DFT results

| Crystal | Case | Theory | Remark | log10(R_Mo(110)/R_Si$_{3}$N$_{4}$) for uptake at 150 °C | log10(R_Mo(110)/R_Si$_{3}$N$_{4}$) for uptake at 250 °C | log10(R_Mo(110)/R_Si$_{3}$N$_{4}$) for uptake at 350 °C |
|---|---|---|---|---|---|---|
| Mo(110) (bare) against a-Si$_{3}$N$_{4}$ terminated by NH$_{2}$ at 4.3 per nm² and NH at 4.3 per nm² | initial uptake of Mo(C6H6)2 after the inhibitor acetylacetone (enol) (100 Pa; a full layer wherever it stays), p$_{precursor}$ = 10 Pa | transition-state theory on optB88-vdW//r²SCAN+rVV10 (no better than guessing on published processes) | r2SCAN+rVV10 missed its lab check on sticking probabilities; first steps on ideal surfaces, not a film's selectivity; one patch of a glass that a learned potential made; the slab has a lower form; this approach missed its lab check on selectivity; uptake on Mo(110) is rough; uptake on Si3N4 may be too low | -6.9 | -4.9 | -3.6 |